First-principles data

CoNiCu [#99], (110) face, 6.9 Å slab by optB88-vdW → magnetic moment per atom 0.78 Bohr magnetons per atom
antiperovskite Sc3InN, point defect Li_In, 1 out of 8 by DFT (PBEsol) → energy of substitution 2.39 eV
SrLa2Sn2 [#127], (100) face, 13.5 Å slab by HISS (remark: doubtful: it includes the strain energy of another functional's geometry) → surface energy per unit area 1.10 J/m2
AuAg5Te8 [#82], neutral point defect Au_i, calculated in a cell of 28 atoms by DFT (r2SCAN) → maximum host-atom displacement Δr_max 0.104 Å
Ca5Pd2 [#2] by optB88-vdW → D(E) averaged from about 0.4 eV below to about 0.4 eV above EF 0.608 states/eV per atom
ZrAgAl [P-62m], (10-10) surface, 11.7 Å film by DFT (r2SCAN) → surface energy per unit area 1.87 J/m2
BaPtAl2 [R3m] by DFT (r2SCAN) → unit-cell parameter a 4.383 Å, length of lattice vector c 18.39 Å, crystal density 6.289 g cm⁻³, mean distance to the closest neighbouring atom 2.757 Å, shortest interatomic distance 2.540 Å
ordered GeS0.4Se0.4Te0.2 [#160], (11-20) face, 3.9 Å slab by DFT (r2SCAN) → surface energy per unit area 0.18 J/m2